the gas-phase reaction C6H5NH2 + SiCl(OSiH3)3 → HCl + Si(OSiH3)3(NHC6H5), second reactant: a molecular model of a chloride; surface modeled: silica by transition-state theory with Eckart tunneling on PW6B95-D3(BJ)//ωB97X-D3(BJ) (remark: not checked against measurements) → log10 k_HPL at 100 °C (k in cm³/molecule/s) -23.4, log10 k_HPL at 200 °C (k in cm³/molecule/s) -22.1, log10 k_HPL at 300 °C (k in cm³/molecule/s) -21.2, log10 k_HPL at 400 °C (k in cm³/molecule/s) -20.5
addition reaction RuOF4 + HI → Ru(OH)F4I in the gas phase by transition-state theory with Eckart tunneling on PBE0-D3(BJ)//ωB97X-D3(BJ) (remark: not checked against measurements; spin-contaminated; needs a change of spin, so may be far slower; may be far slower at low pressure; a path in another spin may be far faster) → log10 of the high-pressure rate constant k∞ (cm³ molecule⁻¹ s⁻¹) on the singlet potential energy surface at T = 100 °C -27.3, log10 of the high-pressure rate constant k∞ (cm³ molecule⁻¹ s⁻¹) on the singlet potential energy surface at T = 200 °C -24.4, log10 of the high-pressure rate constant k∞ (cm³ molecule⁻¹ s⁻¹) on the singlet potential energy surface at T = 300 °C -22.4, log10 of the high-pressure rate constant k∞ (cm³ molecule⁻¹ s⁻¹) on the singlet potential energy surface at T = 400 °C -21.0
the gas-phase protolysis Ir(EtCp)(CO)2 + N2H4 → Ir(NH2NH)(CO)2 + EtCpH, EtCpH: 1-ethylcyclopentadiene by transition-state theory with Eckart tunneling on PW6B95-D3(BJ)//ωB97X-D3(BJ) (remark: the same calculation in ωB97M-V missed its lab check on rates) → log10 k_HPL at 100 °C (k in cm³/molecule/s) -31.0, log10 k_HPL at 200 °C (k in cm³/molecule/s) -27.6, log10 k_HPL at 300 °C (k in cm³/molecule/s) -25.3, log10 k_HPL at 400 °C (k in cm³/molecule/s) -23.7
homogeneous gas-phase protolytic reaction between Ni(CH2CHCH2)2 and CH3SH producing Ni(CH2CHCH2)(CH3S) and CH3CHCH2 by transition-state theory with Eckart tunneling on PW6B95-D3(BJ)//ωB97X-D3(BJ) (remark: the same calculation in ωB97M-V missed its lab check on rates) → log10 k_HPL at 100 °C (k in cm³/molecule/s) -19.0, log10 k_HPL at 200 °C (k in cm³/molecule/s) -18.1, log10 k_HPL at 300 °C (k in cm³/molecule/s) -17.4, log10 k_HPL at 400 °C (k in cm³/molecule/s) -16.9